formula	space group	case	functional	remark	result
amorphous InGaZnO4 with 6.9 OH per nm²	-	intact adsorbed AlEt3, coverage 0.86 per nm²	r2SCAN on r2SCAN+rVV10 geometries	one small patch, and a learned potential made the glass; the surface is metastable, as it has a lower form; at best metastable, as a reacted form is lower	adsorbate-induced vacuum level shift relative to the adsorbate-free surface 0.42 eV
bare Cu(111)	-	reaction CoCp2 → C10H9Co* + H* (by C-H scission; CoCp2 = bis(cyclopentadienyl)cobalt) at a full inhibitor layer of acetic acid (bound by AcOH → C2H3O2* + ½ H2; 6.7 per nm²), less one molecule per cell,, 1.48 nm² cell, gas at 10 Pa	transition-state theory on rev-vdW-DF2//r2SCAN+rVV10	not checked against measurements; the inhibitors move aside, over an unknown barrier; with estimated vibrations	Arrhenius activation energy for reaction from the adsorbed state (250 °C) 1.95 eV; base-10 logarithm of the unimolecular rate constant from the adsorbed state in s⁻¹ at 250 °C -7.6; log10(k_rev/s⁻¹) at 250 °C 8.7; log10 of the reactive sticking probability at 250 °C -18.4
rhombohedral NbLiO3	R3c	Mo_i	hybrid DFT (HSE06)	a lower state may be missing; a further charge may be stable; the guest may have taken a host atom's site; this method missed its lab check	most positive stable charge 6 e
H/Si(001)-(2×1), H-covered everywhere but the reaction site	-	reaction Ga(CH3)3(g) → Ga(CH3)2* + CH3* (dissociative adsorption) at the two atoms of one dimer (bare Ge and bare Ge), slab model with a 2.36 nm² lateral cell	HSE06-D3(BJ)//r2SCAN+rVV10 with a ωB97M-V cluster correction	not checked against measurements	adsorption energy of the reactant before it reacts (negative values mean binding) -0.70 eV; energy change on going from the separated reactants to the product -2.40 eV